Computed values

r2SCAN run on amorphous InGaZnO4 with a low mass density of 5.24 g cm⁻³, In atom (bonded to 6 O; 3.08 Å from the defect) at interstitial H (charge -1; as H on metal; nearest metals Zn at 1.6 Å, Zn at 1.7 Å, Ga at 2.7 Å, Zn at 3.1 Å and In at 3.1 Å) (remark: not checked against measurements; a learned potential made the glass; usually not the lowest form at this charge; without the cell's charged background, about 0.2 eV higher per unit of positive charge; with the core hole its sign may differ) finished: initial-state contribution to the In 1s binding energy shift from the average over In atoms in the defect-free film = 0.11 eV, ΔEB(In 1s, initial state) with respect to the same site in the defect-free cell = 0.09 eV
r2SCAN run on amorphous In2O3 (a-In2O3), In atom (bonded to 6 O; 3.40 Å from the defect) at interstitial H (charge -1; as a hydroxyl; nearest metals In at 2.2 Å, In at 2.4 Å, In at 2.5 Å, In at 3.0 Å and In at 3.4 Å) (remark: not checked against measurements; a learned potential made the glass; it may ionize in a larger cell; metals trap two of the electrons, and in HSE06 such forms are almost never as stable as charge +1; without the cell's charged background, about 0.2 eV higher per unit of positive charge; with the core hole its sign may differ) finished: initial-state contribution to the In 1s binding energy shift from the average over In atoms in the defect-free film = 0.18 eV, ΔEB(In 1s, initial state) with respect to the same site in the defect-free cell = 0.02 eV
r2SCAN run on amorphous In-Ga-Zn oxide (In:Ga:Zn = 2:1:1), In atom (with a share of the trapped electrons; neighbours O at 2.13, 2.24, 2.27 and 2.35 Å; nearest metal Zn at 2.73 Å; 3.96 Å from the defect) at interstitial H (charge -1; as a hydroxyl; nearest metals Ga at 2.4 Å, In at 2.7 Å, In at 2.9 Å, Zn at 2.9 Å and In at 3.1 Å) (remark: not checked against measurements; a learned potential made the glass; the structure isn't a minimum in HSE06; it may ionize in a larger cell; metals trap two of the electrons, and in HSE06 such forms are almost never as stable as charge +1; includes a lasting rearrangement of the glass; without the cell's charged background, about 0.2 eV higher per unit of positive charge; with the core hole its sign may differ) finished: initial-state contribution to the In 1s binding energy shift from the average over In atoms in the defect-free film = 0.00 eV, ΔEB(In 1s, initial state) with respect to the same site in the defect-free cell = -0.27 eV
r2SCAN run on amorphous multicomponent oxide with In, Ga and Zn cations in a mole ratio of 5:1:6, In atom (with a share of the trapped electrons; neighbours O at 2.12, 2.12 and 2.20 Å; nearest metal In at 2.79 Å; 2.3 Å from the defect) at an O vacancy holding one H (charge -1; as H on metal; the missing O was bonded to 2 In and 2 Zn; nearest metals Zn at 2.0 Å, Zn at 2.1 Å, In at 2.1 Å, In at 2.3 Å and In at 3.7 Å) (remark: not checked against measurements; a learned potential made the glass; metals trap two of the electrons, and in HSE06 such forms are almost never as stable as charge +1; includes a lasting rearrangement of the glass; without the cell's charged background, about 0.2 eV higher per unit of positive charge; with the core hole its sign may differ) finished: initial-state contribution to the In 1s binding energy shift from the average over In atoms in the defect-free film = 0.41 eV, ΔEB(In 1s, initial state) with respect to the same site in the defect-free cell = 0.32 eV
r2SCAN run on amorphous multicomponent oxide with In, Ga and Zn cations in a mole ratio of 4:2:3, In atom (bonded to 5 O; 3.90 Å from the defect) at interstitial H (charge -1; as H on metal; nearest metals In at 1.7 Å, In at 2.4 Å, In at 3.1 Å, Zn at 3.3 Å and Zn at 3.6 Å) (remark: not checked against measurements; a learned potential made the glass; usually not the lowest form at this charge; without the cell's charged background, about 0.2 eV higher per unit of positive charge; with the core hole its sign may differ) finished: initial-state contribution to the In 1s binding energy shift from the average over In atoms in the defect-free film = -0.10 eV, ΔEB(In 1s, initial state) with respect to the same site in the defect-free cell = -0.02 eV
r2SCAN run on amorphous In-Zn-O with In:Zn = 1:2, In atom (neighbours O at 2.07, 2.14, 2.16, 2.17 and 2.22 Å; nearest metal Zn at 2.86 Å; 2.66 Å from the defect) at interstitial H (charge +1; as a hydroxyl; nearest metals Zn at 2.4 Å, Zn at 2.6 Å, Zn at 2.6 Å, In at 2.7 Å and In at 2.8 Å) (remark: not checked against measurements; a learned potential made the glass; without the cell's charged background, about 0.2 eV higher per unit of positive charge; with the core hole its sign may differ) finished: initial-state contribution to the In 1s binding energy shift from the average over In atoms in the defect-free film = 0.47 eV, ΔEB(In 1s, initial state) with respect to the same site in the defect-free cell = 0.24 eV
r2SCAN run on amorphous multicomponent oxide with In, Ga and Zn cations in a mole ratio of 3:1:1, In atom (bonded to 5 O; 3.90 Å from the defect) at an O vacancy holding two H (charge +2; as one H on metal and a hydroxyl; the missing O was bonded to 2 In and 2 Zn; nearest metals In at 2.0 Å, Zn at 2.2 Å, In at 2.4 Å, Zn at 2.7 Å and Zn at 3.1 Å) (remark: not checked against measurements; a learned potential made the glass; without the cell's charged background, about 0.2 eV higher per unit of positive charge; with the core hole its sign may differ) finished: initial-state contribution to the In 1s binding energy shift from the average over In atoms in the defect-free film = 0.25 eV, ΔEB(In 1s, initial state) with respect to the same site in the defect-free cell = 0.17 eV
r2SCAN run on amorphous In-Zn oxide (In:Zn = 1:3), In atom (bonded to 5 O; 2.99 Å from the defect) at an O vacancy holding one H (charge -1; as H on metal; the missing O was bonded to 3 In and 1 Zn; nearest metals In at 1.7 Å, Zn at 2.0 Å, Zn at 2.2 Å, Zn at 2.7 Å and Zn at 3.0 Å) (remark: not checked against measurements; a learned potential made the glass; it may ionize in a larger cell; metals trap two of the electrons, and in HSE06 such forms are almost never as stable as charge +1; without the cell's charged background, about 0.2 eV higher per unit of positive charge; with the core hole its sign may differ) finished: initial-state contribution to the In 1s binding energy shift from the average over In atoms in the defect-free film = 0.28 eV, ΔEB(In 1s, initial state) with respect to the same site in the defect-free cell = 0.10 eV
r2SCAN run on amorphous In-Ga oxide (In:Ga = 1:1), In atom (bonded to 5 O and 1 H; to 6 O without the defect; 1.95 Å from the defect) at an O vacancy holding two H (charge +2; as one H on metal and a hydroxyl; the missing O was bonded to 1 In and 2 Ga; nearest metals In at 2.0 Å, Ga at 2.2 Å, Ga at 2.2 Å, Ga at 3.2 Å and In at 3.3 Å) (remark: not checked against measurements; a learned potential made the glass; the structure isn't a minimum in HSE06; without the cell's charged background, about 0.2 eV higher per unit of positive charge; with the core hole its sign may differ) finished: initial-state contribution to the In 1s binding energy shift from the average over In atoms in the defect-free film = 0.43 eV, ΔEB(In 1s, initial state) with respect to the same site in the defect-free cell = 0.21 eV
r2SCAN run on amorphous multicomponent oxide with In, Ga and Zn cations in a mole ratio of 1:1:2, In atom (bonded to 4 O; 3.56 Å from the defect) at interstitial H (charge +1; as a hydroxyl; nearest metals Ga at 2.4 Å, Zn at 2.5 Å, Ga at 3.2 Å, In at 3.3 Å and In at 3.6 Å) (remark: not checked against measurements; a learned potential made the glass; without the cell's charged background, about 0.2 eV higher per unit of positive charge; with the core hole its sign may differ) finished: initial-state contribution to the In 1s binding energy shift from the average over In atoms in the defect-free film = 0.44 eV, ΔEB(In 1s, initial state) with respect to the same site in the defect-free cell = -0.03 eV
r2SCAN run on amorphous multicomponent oxide with In, Ga and Zn cations in a mole ratio of 2:3:1, In atom (bonded to 5 O; 3.44 Å from the defect) at an O vacancy holding two H (charge 0; as two H on metals; the missing O was bonded to 2 In, 1 Ga and 1 Zn; nearest metals In at 1.8 Å, Ga at 2.1 Å, Zn at 2.4 Å, In at 2.4 Å and In at 3.4 Å) (remark: not checked against measurements; a learned potential made the glass; with the core hole its sign may differ) finished: initial-state contribution to the In 1s binding energy shift from the average over In atoms in the defect-free film = 0.50 eV, ΔEB(In 1s, initial state) with respect to the same site in the defect-free cell = 0.04 eV
r2SCAN run on amorphous In-Ga-Zn oxide (In:Ga:Zn = 10:1:1), In atom (bonded to 6 O; 2.75 Å from the defect) at interstitial H (charge +1; as a hydroxyl; nearest metals In at 2.5 Å, In at 2.7 Å, Ga at 2.7 Å, In at 2.8 Å and In at 2.9 Å) (remark: not checked against measurements; a learned potential made the glass; includes a lasting rearrangement of the glass; without the cell's charged background, about 0.2 eV higher per unit of positive charge; with the core hole its sign may differ) finished: initial-state contribution to the In 1s binding energy shift from the average over In atoms in the defect-free film = -0.10 eV, ΔEB(In 1s, initial state) with respect to the same site in the defect-free cell = 0.29 eV
r2SCAN run on amorphous multicomponent oxide with In, Ga and Zn cations in a mole ratio of 3:1:2, In atom (bonded to 6 O; 3.84 Å from the defect) at an O vacancy holding one H (charge +1; as H on metal; the missing O was bonded to 2 In and 2 Zn; nearest metals Zn at 1.9 Å, In at 2.1 Å, In at 2.9 Å, Zn at 3.1 Å and Ga at 3.1 Å) (remark: not checked against measurements; a learned potential made the glass; without the cell's charged background, about 0.2 eV higher per unit of positive charge; with the core hole its sign may differ) finished: initial-state contribution to the In 1s binding energy shift from the average over In atoms in the defect-free film = -0.10 eV, ΔEB(In 1s, initial state) with respect to the same site in the defect-free cell = 0.02 eV
r2SCAN run on amorphous In-Ga-Zn oxide (In:Ga:Zn = 4:1:1), In atom (bonded to 5 O; 3.90 Å from the defect) at interstitial H (charge -1; as a hydroxyl; nearest metals In at 2.3 Å, Zn at 2.4 Å, In at 2.6 Å, In at 2.7 Å and In at 3.4 Å) (remark: not checked against measurements; a learned potential made the glass; it may ionize in a larger cell; metals trap two of the electrons, and in HSE06 such forms are almost never as stable as charge +1; includes a lasting rearrangement of the glass; without the cell's charged background, about 0.2 eV higher per unit of positive charge; with the core hole its sign may differ) finished: initial-state contribution to the In 1s binding energy shift from the average over In atoms in the defect-free film = -0.03 eV, ΔEB(In 1s, initial state) with respect to the same site in the defect-free cell = 0.00 eV
r2SCAN run on amorphous multicomponent oxide with In, Ga and Zn cations in a mole ratio of 1:2:1, In atom (bonded to 5 O; 3.73 Å from the defect) at an O vacancy (charge 0; the missing O was bonded to 1 Ga and 3 Zn; nearest metals Zn at 1.5 Å, Zn at 1.6 Å, Zn at 1.6 Å, Ga at 2.7 Å and In at 3.5 Å) (remark: not checked against measurements; a learned potential made the glass; with the core hole its sign may differ) finished: initial-state contribution to the In 1s binding energy shift from the average over In atoms in the defect-free film = -0.03 eV, ΔEB(In 1s, initial state) with respect to the same site in the defect-free cell = 0.17 eV
r2SCAN run on amorphous In-Ga-Zn oxide (In:Ga:Zn = 1:1:4), In atom (bonded to 5 O; 3.99 Å from the defect) at interstitial H (charge -1; as H on metal; nearest metals Zn at 1.7 Å, Zn at 1.8 Å, Zn at 2.4 Å, Zn at 2.6 Å and Zn at 2.6 Å) (remark: not checked against measurements; a learned potential made the glass; usually not the lowest form at this charge; without the cell's charged background, about 0.2 eV higher per unit of positive charge; with the core hole its sign may differ) finished: initial-state contribution to the In 1s binding energy shift from the average over In atoms in the defect-free film = 0.04 eV, ΔEB(In 1s, initial state) with respect to the same site in the defect-free cell = 0.02 eV
r2SCAN run on amorphous In-Zn-O with In:Zn = 2:1, In atom (bonded to 6 O; 3.92 Å from the defect) at interstitial H (charge +1; as a hydroxyl; nearest metals Zn at 2.4 Å, In at 2.7 Å, In at 2.7 Å, Zn at 2.8 Å and In at 2.9 Å) (remark: not checked against measurements; a learned potential made the glass; includes a lasting rearrangement of the glass; without the cell's charged background, about 0.2 eV higher per unit of positive charge; with the core hole its sign may differ) finished: initial-state contribution to the In 1s binding energy shift from the average over In atoms in the defect-free film = 0.11 eV, ΔEB(In 1s, initial state) with respect to the same site in the defect-free cell = 0.05 eV
r2SCAN run on amorphous In-Ga oxide (In:Ga = 1:2), In atom (bonded to 5 O; to 6 O without the defect; 2.46 Å from the defect) at an O vacancy (charge +2; the missing O was bonded to 2 In and 2 Ga; nearest metals In at 2.1 Å, Ga at 2.4 Å, Ga at 2.5 Å, In at 2.5 Å and Ga at 3.6 Å) (remark: not checked against measurements; a learned potential made the glass; without the cell's charged background, about 0.2 eV higher per unit of positive charge; with the core hole its sign may differ) finished: initial-state contribution to the In 1s binding energy shift from the average over In atoms in the defect-free film = -0.35 eV, ΔEB(In 1s, initial state) with respect to the same site in the defect-free cell = 0.35 eV
r2SCAN run on amorphous multicomponent oxide with In, Ga and Zn cations in a mole ratio of 2:2:1, In atom (bonded to 6 O; to 5 O without the defect; 2.77 Å from the defect) at interstitial H (charge +1; as a hydroxyl; nearest metals Zn at 2.5 Å, Zn at 2.7 Å, Ga at 2.8 Å, In at 2.8 Å and In at 2.9 Å) (remark: not checked against measurements; a learned potential made the glass; without the cell's charged background, about 0.2 eV higher per unit of positive charge; with the core hole its sign may differ) finished: initial-state contribution to the In 1s binding energy shift from the average over In atoms in the defect-free film = 0.03 eV, ΔEB(In 1s, initial state) with respect to the same site in the defect-free cell = 0.40 eV
r2SCAN run on amorphous In-Ga-Zn oxide (In:Ga:Zn = 2:1:2), In atom (with a share of the trapped electrons; neighbours O at 2.16, 2.20, 2.25, 2.27 and 2.28 Å; nearest metal Ga at 2.98 Å; 1.94 Å from the defect) at an O vacancy (charge 0; the missing O was bonded to 2 In and 2 Zn; nearest metals Zn at 1.6 Å, Zn at 1.7 Å, In at 1.9 Å, In at 2.6 Å and Ga at 3.4 Å) (remark: not checked against measurements; a learned potential made the glass; with the core hole its sign may differ) finished: initial-state contribution to the In 1s binding energy shift from the average over In atoms in the defect-free film = 0.30 eV, ΔEB(In 1s, initial state) with respect to the same site in the defect-free cell = 0.36 eV